Calculated properties

RPBE on rescaled r2SCAN geometries predicts that decohesion at a (111) layer of rhenium atoms substituting for aluminum in aluminum in Fm3̄m (Re coverage 3.63 atoms nm⁻² or 1 per 4 primitive 1×1 cells, no net cell charge, cleavage through a 2.30 Å interlayer gap) (remark: the same calculation in r2SCAN missed its lab check) has a segregation energy per Re atom from the bulk to the relaxed fracture surface (negative for an embrittler) of 0.62 eV and a change in relaxed work of separation ΔW_sep/W_sep,0 relative to the pure crystal of 23.0 %.